Calculated properties

Formula & System & Theory & Remark & Shortest distance from the molecule's C to the surface's Hf [Å] & Net Bader charge of the adsorbed molecule [e] \\
\hline
amorphous HfO2 with 6.7 OH per nm² & 1,3-dimethylimidazol-2-ylidene adsorbed, 1.19 nm² cell & r2SCAN+rVV10 & one patch of a glass that a learned potential made & 2.48 & 0.09 \\